r2SCAN predicts that Sr2C3 (Fdd2, orthorhombic) has an occupation n_2p per C atom of 3.5 and a barycentre of the filled part of the C 2p band referenced to the valence band edge E_v of -3.64 eV.
r2SCAN predicts that Ba4Bi3MgO12 (Im-3m, cubic) has an occupation n_2p per O atom of 5.1 and a normalized first moment of the occupied O 2p projected density of states about E_F of -3.25 eV.
r2SCAN gives Ba3In2O6 (I4/mmm, tetragonal) an occupation n_5p per Ba atom of 5.9, a barycentre of the filled part of the Ba 5p band referenced to the valence band edge E_v of -10.86 eV, an occupation n_5s per In atom of 0.6, a barycentre of the filled part of the In 5s band referenced to the valence band edge E_v of -4.89 eV, an occupation n_5p per In atom of 0.8 and a barycentre of the filled part of the In 5p band referenced to the valence band edge E_v of -2.77 eV.
r2SCAN predicts that BaFeIrP2 (I-4m2) has an occupation n_5p per Ba atom of 6.0, a normalized first moment of the occupied Ba 5p projected density of states about E_F of -14.17 eV, an occupation n_3d per Fe atom of 6.9, a normalized first moment of the occupied Fe 3d projected density of states about E_F of -2.64 eV, an occupation n_5d per Ir atom of 8.1 and a normalized first moment of the occupied Ir 5d projected density of states about E_F of -4.03 eV.
r2SCAN predicts that potassium fluoroselenite (KSeO2F) (P21/m, monoclinic) has an occupation n_2p per F atom of 5.6 and a barycentre of the filled part of the F 2p band referenced to the valence band edge E_v of -3.71 eV.
r2SCAN gives Y7Cu3 (P63mc, hexagonal) an occupation n_4d per Y atom of 2.1, a normalized first moment of the occupied Y 4d projected density of states about E_F of -1.28 eV, an occupation n_3d per Cu atom of 9.7 and a normalized first moment of the occupied Cu 3d projected density of states about E_F of -3.38 eV.
r2SCAN gives Sc3CuAu2Zn3 (P-62m, hexagonal) an occupation n_3d per Sc atom of 2.0, a normalized first moment of the occupied Sc 3d projected density of states about E_F of -2.09 eV, an occupation n_3d per Cu atom of 9.8, a normalized first moment of the occupied Cu 3d projected density of states about E_F of -3.32 eV, an occupation n_5d per Au atom of 9.6 and a normalized first moment of the occupied Au 5d projected density of states about E_F of -5.46 eV.
r2SCAN gives Sr5Pb3F (I4/mcm, tetragonal) an occupation n_6s per Pb atom of 1.8, a normalized first moment of the occupied Pb 6s projected density of states about E_F of -7.98 eV, an occupation n_6p per Pb atom of 4.0, a normalized first moment of the occupied Pb 6p projected density of states about E_F of -1.08 eV, an occupation n_2p per F atom of 5.8 and a normalized first moment of the occupied F 2p projected density of states about E_F of -7.07 eV.